* amorphous InGaZnO$_{4}$, In atom (neighbours O at 2.09, 2.11, 2.14, 2.17 and 2.21 Å; nearest metal Zn at 3.12 Å; 5.17 Å from the defect) at an O vacancy (charge +1; the missing O was bonded to 1 In, 1 Ga and 1 Zn; nearest metals In at 1.9 Å, Zn at 2.1 Å, Ga at 2.3 Å, In at 3.0 Å and In at 3.4 Å): r2SCAN (remark: not checked against measurements; a learned potential made the glass; it may ionize in a larger cell; this method's Ga and In couplings were 30 to 70% too small in two measured radicals; the isotropic part lacks core polarization; this form is never the stable one in HSE06) isotropic ¹¹⁵In hyperfine coupling 125 MHz, principal ¹¹⁵In hyperfine value (smallest in size) 123 MHz, principal ¹¹⁵In hyperfine value (middle in size) 123 MHz, principal ¹¹⁵In hyperfine value (largest in size) 128 MHz